Calculated properties

GGA-PBEsol predicts that AgCl6FrKSc (F-43m, cubic) has an optical transition energy (median) of 8.349 eV.

r2SCAN-L predicts that antimony(III) sulfide (R-3c, rhombohedral) has an optical transition energy (median) of 3.620 eV.

r2SCAN+D4 gives AgClH2O (Pmma, orthorhombic) an optical transition energy (median) of 9.293 eV.

r²SCAN predicts that CsSrBi (P4/nmm) (at 2 GPa) has an optical transition energy (median) of 3.698 eV.

r²SCAN predicts that AlCuO8W2 (P-3m1, trigonal) has an optical transition energy (median) of 7.738 eV.

optPBE-vdW predicts that CuSbS2 (Pnma) (at 3 GPa) has an optical transition energy (median) of 3.152 eV.

r2SCAN+rVV10 gives HfS3Se5Sn3 (P3m1, trigonal) ((0001) plane strained biaxially by -2%) an optical transition energy (median) of 5.021 eV, a strain energy per atom of 9.897 meV per atom and an average in-plane normal stress (+ tensile, − compressive) of -3.233 GPa.

GGA-PBEsol gives NaCd2InS4 (Pmm2) an optical transition energy (median) of 5.141 eV and an energy per atom referenced to the I-42m atomic arrangement of 49.14 meV per atom.